Formula, System, Functional, Remark, Result
h-BN, "Y_B, at the chemical-potential limit giving the lowest formation energy, Δμ(Y) = -1.69 eV, Δμ(B) = -0.42 eV (elemental references)", r2SCAN+rVV10 with HSE06 band edges, not converged with the cell's size; an unsure finite-size correction; not checked against measurements, ΔEf(q = +2) with the Fermi energy at the VBM 3.88 eV
reaction Ta((CH3)3CN)(N(CH3)2)3* → Ta(CH3C(CH2)(CH3)N)(N(CH3)2)3* + H* on Al-terminated Al3Ta(110), -, harmonic transition-state theory on r2SCAN+rVV10//rev-vdW-DF2, the same calculation in rev-vdW-DF2 missed its lab check on barriers, "log10(kf/s⁻¹) at 200 °C -0.2; log10(kf/s⁻¹) at 300 °C 2.1; log10(kf/s⁻¹) at 400 °C 3.7; log10 of the reverse rate coefficient in s⁻¹ per surface site at 300 °C, for unit coverages of the reacting species 3.0; log10 of the reactive sticking probability at 300 °C 0.0"
"β-Si₃N₄(0001) surface with OH and NH densities of 6.0 and 6.0 nm⁻², respectively", "Hf(NO3)4 adsorbed, 1.50 nm² surface unit cell, gas-phase pressure of 10 Pa", transition-state theory on ωB97M-V//r2SCAN+rVV10, not checked against measurements; includes a surface proton's move; the slab has a lower form, "log10(equilibrium coverage) of the molecularly adsorbed species at 250 °C, as a fraction of sites and with reactions neglected 0.0"
the aqueous equilibrium [Cu(H2O)4]⁺ + C4H4NO2⁻ ⇌ [Cu(C4H4NO2)(H2O)] + 3 H2O, "ligand, in any protonation state: succinimidate", DLPNO-CCSD(T)/CBS//B3LYP-D4 plus ωB97M-V/SMD solvation with no outer waters, the same calculation in ωB97M-V/SMD missed its lab check; the method's mean absolute error on like measurements is 9.5 log units, log10 K_assoc at T = 25 °C 16.6